Simulation summary

We ran r2SCAN+rVV10 shifted to the HSE06 gap on MnPd2O6 (manganese palladium oxide) [P-31m] and found that its onset of direct absorption at 1 per μm is 3.10 eV, its calculated onset above band gap is 0.51 eV, its onset of direct absorption at 10 per μm is 3.36 eV, its direct absorption at 589 nm is 0.00 per μm and its efficiency of an ideal solar cell 0.5 μm thick by direct absorption is 2.8 %. We ran r2SCAN+rVV10 shifted to the HSE06 gap on C16H12O [P-1] and found that its onset of direct absorption at 1 per μm is 3.97 eV, its calculated onset above band gap is 0.12 eV, its onset of direct absorption at 10 per μm is 4.11 eV, its direct absorption at 589 nm is 0.00 per μm and its efficiency of an ideal solar cell 0.5 μm thick by direct absorption is 0.0 %. We ran r2SCAN+rVV10 shifted to the HSE06 gap on Rb3PrSm2Se6 [C2/m] (remark: 4f levels left out) and found that its onset of direct absorption at 1 per μm is 3.25 eV, its calculated onset above band gap is 0.60 eV, its onset of direct absorption at 10 per μm is 3.36 eV, its direct absorption at 589 nm is 0.00 per μm and its efficiency of an ideal solar cell 0.5 μm thick by direct absorption is 2.0 %. When Yb(OH)2Cl [Pnma] is calculated with r2SCAN+rVV10 shifted to the HSE06 gap, the onset of direct absorption at 1 per μm is 4.03 eV, the calculated onset above band gap is 0.02 eV, the onset of direct absorption at 10 per μm is 4.24 eV, the direct absorption at 589 nm is 0.00 per μm and the efficiency of an ideal solar cell 0.5 μm thick by direct absorption is 0.0 %.